formula	system	method	remark	C_Q(¹⁷O) [MHz]
a-InGaZnO4	O atom (bonded to 2 In and 2 Ga at 1.90 to 2.26 Å), quenched structure 8, no defects	r²SCAN with semicore states	such values missed their lab check; a learned potential made the glass	2.44